DFT (PBEsol) run on GeBiSbTe4 (I-4m2) finished: volume per atom = 31.4 Å^3/atom
DFT (PBE) run on Se3 W1 (P4̄2₁m) finished: ΔEf = -0.02 eV per atom
DFT (PBEsol) run on Bi1 Ni2 Sn1 (P6̄m2), on the lattice of Cu2SnBi finished: ρλ product along [001] = 17.92 10⁻¹⁶ Ω m²
DFT-LDA run on ScInAl2As4 (P3m1) finished: a-axis lattice constant = 4.102 Å, cell length c = 27.27 Å, crystal density = 4.291 g cm⁻³, mean distance to the closest neighbouring atom = 2.500 Å, distance from arsenic to the closest atom in its first coordination shell = 2.436 Å, longest As bond length in the first coordination shell = 2.632 Å
DFT-LDA run on Re2 S3 Se1, two-dimensional crystal, on the lattice of W2S3Se finished: calculated band gap Eg = 0.00 eV
WC run on Al1 Cu2 Ni1 (F4̄3m), on the lattice of Cu2NiSn finished: N(E) within ~0.2 eV of EF = 0.451 states/eV per atom, mean Fermi velocity ⟨vF⟩ = 7.596 10⁵ m/s, largest atomic spin magnetic moment = 0.000 μB
DFT-LDA run on Rb2NiTe2 (Immm), +3% shear strain between [100] and [010] finished: lowest optical-branch frequency at the BZ center (negative for an imaginary mode) = 43.31 cm-1
DFT (PBEsol) run on As1 In1 P1 Sb1 (Pmm2), on the lattice of InGaPAs (remark: doubtful) finished: mean Fermi velocity ⟨vF⟩ = 5.640 10⁵ m/s
DFT (PBE) run on Cl4 Cs1 K3 (Pm3̄m), -0.8% biaxial strain in the (001) plane finished: lowest optical-branch frequency at the BZ center (negative for an imaginary mode) = 32.28 cm-1
DFT (PBE) run on La1 Nb1 O4 (Cmmm) finished: ΔEf = -2.90 eV per atom
EAM (force field) run on Ag1 Co1 (P4/nmm) finished: GH = 45.99 GPa, E_VRH = 123.9 GPa, elastic constant C11 = 209.4 GPa, elastic constant C12 = 82.19 GPa, elastic constant C13 = 121.9 GPa, elastic constant C33 = 151.0 GPa
HSE06 hybrid DFT run on alpha-quartz GeO2 (P3121) (remark: doubtful: it includes the strain energy of another functional's geometry) finished: energy relative to the P3221 phase = 0.04 meV/atom
LAK run on C2 Ti3 (R3m) finished: N(E) within ~0.2 eV of EF = 0.469 states/eV per atom
DFT-LDA run on Al6PAs3Sb2 (Pmm2), -1.2% uniaxial strain along [010] finished: calculated band gap Eg = 0.66 eV
DFT (PBEsol) run on C1 Sn1 (P3m1) finished: crystal density = 6.660 g cm⁻³, mean distance to the closest neighbouring atom = 1.972 Å, a-axis lattice constant = 3.540 Å, cell length c = 9.010 Å, mean distance between the Sn site and its first-shell neighbors = 2.198 Å
DFT (PBEsol) run on Al2AsSb (F-43m), -1% biaxial strain in the (001) plane finished: crystal density = 4.036 g cm⁻³, mean distance to the closest neighbouring atom = 2.521 Å, distance from aluminum to the closest atom in its first coordination shell = 2.486 Å, longest Al bond length in the first coordination shell = 2.631 Å, perpendicular strain ε⊥ along the (001) normal = 0.995 %